{"formula": "Cs2U3O8(TeO3)2", "sg": "P-1, #2", "xc": "r²SCAN", "elastic stiffness C44 [GPa]": 19.6, "elastic stiffness C55 [GPa]": 24.5, "elastic stiffness C66 [GPa]": 16.1, "elastic stiffness C14 [GPa]": 9.5, "elastic stiffness C15 [GPa]": 7.3, "elastic stiffness C16 [GPa]": -0.9}
{"formula": "TiTaNb6", "sg": "Amm2, #38", "xc": "r²SCAN", "density of states at the Fermi energy including spin-orbit interaction [per eV per atom]": 1.39, "atomization energy per atom with SOC [eV/atom]": 6.27}
{"formula": "Ca2PdGa3Al4", "sg": "P-4m2, #115", "xc": "r²SCAN", "volume-normalized absorption cross section of a small nanosphere in water (400–700 nm) [μm²/μm³]": 10, "volume-normalized absorption cross section of a small nanosphere in water (700–1350 nm) [μm²/μm³]": 6.3}
{"formula": "Cs2Se2O5", "sg": "Cm, #8", "xc": "r2SCAN+rVV10 shifted to the HSE06 gap", "direct-transition absorption onset at α = 1 × 10⁴ cm⁻¹ [eV]": 5.12, "calculated onset–gap separation (E_onset − E_gap) [eV]": 0.20, "direct-transition absorption onset at α = 10 × 10⁴ cm⁻¹ [eV]": 5.19, "coefficient of direct absorption for 589 nm light [per μm]": 0.00, "ideal solar cell efficiency for a 0.5 μm thick absorber with direct absorption only [%]": 0.0}
{"formula": "ScGa2Sn", "sg": "P4/mmm, #123", "xc": "r²SCAN", "Sc-3d N(EF) per eV per Sc atom": 0.60, "Ga-4s N(EF) per eV per Ga atom": 0.14, "Ga-4p N(EF) per eV per Ga atom": 0.28, "Sn-5s N(EF) per eV per Sn atom": 0.062, "Sn-5p N(EF) per eV per Sn atom": 0.30}
{"formula": "Y6BiSb3Se2", "sg": "C2/m, #12", "xc": "r2SCAN+rVV10", "formation energy from the elements [eV/atom]": -1.6}
{"formula": "NiCu5", "sg": "Cm, #8", "xc": "r²SCAN", "lightness (L*)": 85, "CIELAB a*": 1, "b*": 5, "chroma C*": 5}
{"formula": "Zr2I3Cl3", "sg": "Amm2", "xc": "r2SCAN+rVV10", "E_hull [meV/atom]": 22, "E_coh [eV/atom]": 4.12, "mass density [g/cc]": 4.12, "spin-orbit-corrected formation energy per atom [eV/atom]": -1.584}
{"formula": "Ni7As2Te", "sg": "I4/mmm, #139", "xc": "r²SCAN", "Ni-3d N(EF) per eV per Ni atom": 0.68, "As-4s N(EF) per eV per As atom": 0.035, "As-4p N(EF) per eV per As atom": 0.36, "Te-5s N(EF) per eV per Te atom": 0.092, "Te-5p N(EF) per eV per Te atom": 0.35}
{"formula": "CoAu2Sn4", "sg": "C2/m, #12", "xc": "r²SCAN", "mean atomic volume [Å^3/atom]": 22}
{"formula": "Na2AgNpO6", "sg": "C2/m, #12", "xc": "r2SCAN shifted to the HSE06 gap", "remark": "Its Ag is formally divalent, but has no moment here. Opposed spins weren't tried, and may lie lower and have a far wider gap, so this state and its values may be false", "n(0)": 2.37, "optical dielectric constant": 5.62, "n(589 nm)": 2.83, "optical anisotropy Δn in the long-wavelength limit": 0.511, "birefringence Δn at 589 nm": 1.039, "direct-transition absorption onset at α = 1 × 10⁴ cm⁻¹ [eV]": 2.20}
{"formula": "GeNb4Te4", "sg": "Pbam, #55", "xc": "r2SCAN+rVV10", "density of states at the Fermi energy including spin-orbit interaction [per eV per atom]": 0.13}
{"formula": "MnAl2Ge", "sg": "Cmcm, #63", "xc": "r²SCAN", "Ge 4p PDOS per atom integrated over occupied states": 2.8, "barycentre of the filled part of the Ge 4p band referenced to the Fermi energy [eV]": -4.09}
{"formula": "CsCuZn2Cl6", "sg": "C2/c", "xc": "r2SCAN+rVV10 shifted to the HSE06 gap", "refractive index along the b axis at 589 nm": 1.68, "principal index of refraction at λ = 589 nm with vibration direction 22° from c": 1.69, "RI at 589 nm (vibration direction 28° from a)": 1.71}
{"formula": "Ba2MnPt3Sn4", "sg": "P-4m2, #115", "xc": "r²SCAN", "average atomic basin volume of barium from Bader analysis [Å^3]": 25.8, "average atomic basin volume of manganese from Bader analysis [Å^3]": 17.0, "average atomic basin volume of platinum from Bader analysis [Å^3]": 27.8, "average atomic basin volume of tin from Bader analysis [Å^3]": 23.5}
{"formula": "Bi2MnRuO8", "sg": "Cmmm, #65", "xc": "r2SCAN+U", "magnetic moment [μ_B/atom]": 0.0}
{"formula": "LiTl2VO4", "sg": "Cmc21, #36", "xc": "r²SCAN", "hole effective mass along [100] [m_0]": 0.93, "mh* (∥ c) [m_0]": 4.5, "m*h,b [m_0]": 33}
{"formula": "CrPSe2S2", "sg": "C2/m, #12", "xc": "r2SCAN+rVV10", "NN P–S separation [Å]": 2.03, "NN P–Se separation [Å]": 2.24, "NN Cr–S separation [Å]": 2.40}
{"formula": "CaPd4Al8", "sg": "I4/mmm", "xc": "r²SCAN", "imaginary part of the dielectric constant due to interband transitions at 3 eV": 17, "imaginary part of the dielectric constant due to interband transitions at 5 eV": 6.5}
{"formula": "HfCd", "sg": "P4/nmm, #129", "xc": "r²SCAN", "spectral width of the indefinite-permittivity range [eV]": 0.00, "average interband dielectric loss factor ε″ over the 800–2500 nm band": 30}
{"formula": "NaPrS2", "sg": "R-3m", "xc": "r²SCAN", "mean atomic volume [Å^3/atom]": 25}
{"formula": "PrBr3", "sg": "P63/m", "xc": "r2SCAN+rVV10", "Vzz at the Br nucleus [×10²¹ V/m²]": -9.69, "EFG asymmetry (Br)": 0.53, "Br quadrupolar coupling constant CQ (absolute value) [MHz]": 72.3, "highest Br NQR frequency [MHz]": 37.8}
{"formula": "CsNaAc2O4", "sg": "Cmcm, #63", "xc": "r²SCAN", "NN Na–O separation [Å]": 2.21, "NN Ac–O separation [Å]": 2.46, "NN Cs–O separation [Å]": 3.14}
{"formula": "Sn2BiAs", "sg": "R-3m", "xc": "r2SCAN+rVV10", "lightness (L*)": 94, "CIELAB a*": 0.00, "b*": 1, "chroma C*": 1}